crystal & space group & case & method & elastic strain energy [meV/atom] & axial stress under uniaxial loading (tensile positive) [GPa] \\
\hline
ordered In0.25Al0.75P0.5As0.5 & Amm2, no. 38 & +3.6% uniaxial strain parallel to [100] & r2SCAN & 10.05 & 3.862 \\